First-principles data

At the DFT-r2SCAN level, TiGe (Cmcm) shows a shortest Ti–Ge bond length of 2.56 Å. According to DFT-r2SCAN, In7Ga2 (P-31m) has a shortest In–Ga bond length of 2.91 Å and a closest In–In contact distance of 3.01 Å. At the r2SCAN+rVV10 level, C13H8N3O7Re (P-1) shows a shortest Re–C bond length of 1.89 Å. At the r2SCAN+rVV10 level, Cs2Np2VSe6 (C2/m) shows a shortest V–Se bond length of 2.69 Å, a shortest Np–Se bond length of 2.83 Å and a shortest Cs–Se bond length of 3.56 Å. At the r2SCAN+rVV10 level, BaLa5Bi6 (C2/m) shows a shortest La–Bi bond length of 3.25 Å and a shortest Ba–Bi bond length of 3.45 Å. According to DFT-r2SCAN, Nb3Fe8Cu (R3m) has a closest Fe–Fe contact distance of 2.40 Å, a shortest Nb–Fe bond length of 2.77 Å and a shortest Fe–Cu bond length of 2.80 Å. At the r2SCAN+rVV10 level, CeCdBi2 (I4/mmm) shows a shortest Cd–Bi bond length of 3.10 Å, a closest Bi–Bi contact distance of 3.31 Å and a shortest Ce–Bi bond length of 3.34 Å. At the r2SCAN+rVV10 level, Na2PbNpBr8 (P2/m) shows a shortest Np–Br bond length of 2.76 Å, a shortest Na–Br bond length of 2.82 Å and a shortest Pb–Br bond length of 2.90 Å.